Task: estimate the r2SCAN+rVV10 result for the reaction Hf-N + H2O → Hf-OH + H-N of one molecule with one Hf-N bond in amorphous Hf2Si2O5N2 (at one 2.12 Å bond picked as typical, with the attacked Hf bonded to 3 O and 2 N, and the leaving N to 1 Si and 2 Hf at angles of 99° and 135° to the bond, before the molecule comes) (remark: a learned potential made the glass).
Answer: Bader effective charge of the Hf being attacked 2.54 e and q_Bader(leaving N) -1.91 e

Q: What does r2SCAN+rVV10 give for the reaction Hf-O + HCl → Hf-Cl + H-O of one molecule with one Hf-O bond in amorphous HfSiO4 (at one 2.16 Å bond picked as typical, with the attacked Hf bonded to 7 O, and the leaving O to 1 Si and 2 Hf at angles of 91° and 137° to the bond, with the molecule beside it, before it reacts) (remark: a learned potential made the glass)?
A: The Bader effective charge of the Hf being attacked is 2.64 e, the q_Bader(leaving O) is -1.50 e, the Bader effective charge of the Cl atom originating from the molecule is -0.43 e and the Bader charge on the transferred H atom is 0.40 e.

Q: What does r2SCAN+rVV10 give for the reaction Hf-O + CH3OH → Hf-OCH3 + H-O of one molecule with one Hf-O bond in amorphous HfO2 (at one 2.17 Å bond picked as typical, with the attacked Hf bonded to 7 O, and the leaving O to 4 Hf at angles of 101°, 106° and 130° to the bond, in the product) (remark: a learned potential made the glass; other bonds change too; the attacked bond doesn't fully break)?
A: The Bader effective charge of the Hf being attacked is 2.66 e, the q_Bader(leaving O) is -1.32 e, the Bader effective charge of the O atom originating from the molecule is -1.21 e and the Bader charge on the transferred H atom is 0.62 e.